{"formula": "orthorhombic Fe5NiPt4", "sg": "Pmmm", "xc": "r²SCAN", "shear modulus [GPa]": 81.7, "Young's modulus [GPa]": 217, "Poisson ratio": 0.33, "density [g/cm³]": 13.8, "hydrostatic bulk modulus [GPa]": 211, "universal anisotropy index": 0.82}
{"formula": "orthorhombic BiGa2OF7", "sg": "Imm2", "xc": "r²SCAN", "shear modulus [GPa]": 18.1, "Young's modulus [GPa]": 49.9, "Poisson ratio": 0.38, "density [g/cm³]": 5.30, "hydrostatic bulk modulus [GPa]": 65.2, "universal anisotropy index": 25}
{"formula": "tetragonal Y2NiRu", "sg": "P4/mmm", "xc": "r²SCAN", "shear modulus [GPa]": 48.5, "Young's modulus [GPa]": 125, "Poisson ratio": 0.29, "density [g/cm³]": 7.20, "hydrostatic bulk modulus [GPa]": 100, "universal anisotropy index": 0.13}
{"formula": "C20H10O18Sm2", "sg": "P-1", "xc": "r²SCAN+rVV10", "shear modulus [GPa]": 19.5, "Young's modulus [GPa]": 51.9, "Poisson ratio": 0.33, "density [g/cm³]": 2.72, "hydrostatic bulk modulus [GPa]": 44.7, "universal anisotropy index": 7.3}
{"formula": "Zr4RuRh3", "sg": "P4/mmm", "xc": "r²SCAN", "shear modulus [GPa]": 34.8, "Young's modulus [GPa]": 98.0, "Poisson ratio": 0.41, "density [g/cm³]": 9.16, "hydrostatic bulk modulus [GPa]": 179, "universal anisotropy index": 1.3}
{"formula": "tetragonal LaTiCo", "sg": "P4/nmm", "xc": "r²SCAN", "shear modulus [GPa]": 26.3, "Young's modulus [GPa]": 71.6, "Poisson ratio": 0.36, "density [g/cm³]": 6.89, "hydrostatic bulk modulus [GPa]": 85.0, "universal anisotropy index": 0.25}
{"formula": "rhombohedral CaNiPd3O8", "sg": "R-3m", "xc": "r²SCAN+U", "shear modulus [GPa]": 46.9, "Young's modulus [GPa]": 119, "Poisson ratio": 0.27, "density [g/cm³]": 5.20, "hydrostatic bulk modulus [GPa]": 76.1, "universal anisotropy index": 1.7}
{"formula": "monoclinic TaNi3", "xc": "r²SCAN", "shear modulus [GPa]": 97.0, "Young's modulus [GPa]": 257, "Poisson ratio": 0.32, "density [g/cm³]": 12.4, "hydrostatic bulk modulus [GPa]": 244, "universal anisotropy index": 0.36}